Calculated properties

formula & symmetry & system & theory & theoretical band gap [eV] \\
\hline
(11$\bar{2}$0) CdHgSTe surface & R3m & 6.6 Å thick layer & HSE06 & 1.81 \\
CaCdCl$_{4}$ & C2/m & sheet, 1 layer thick & HSE06@PBE & 5.46 \\
TaW2Mo3 & Cmm2 & (010) surface, 9.0 Å film & vdW-DF-cx & 0.00 \\
OS$_{3}$Sn$_{4}$ & - & sheet & PBEsol & 1.46 \\